First-principles data

Si (#227), Cr_i at the 30° Shockley partial, Burgers vector 1/6⟨112⟩, line along ⟨110⟩, glide plane (111), core structure: glide set, with its core atoms paired along the line, one defect per 15.4 Å of line by r2SCAN => dNN(Cr), bulk, q = +1 2.47 Å, Löwdin atomic charge on Cr in the bulk (q = +1) 0.72 e, Hirshfeld moment on the Cr atom in the bulk crystal (q = +1) 3.52 μ_B